First-principles data

Within hybrid DFT (HSE06), cubic Sc2Zr6SO in Fm-3m, cubic (remark: doubtful: it includes the strain energy of another functional's geometry) is found to have an enthalpy of mixing ΔH_mix from the Pm-3m end members ScZr3O and ScZr3S of -78.77 meV atom⁻¹.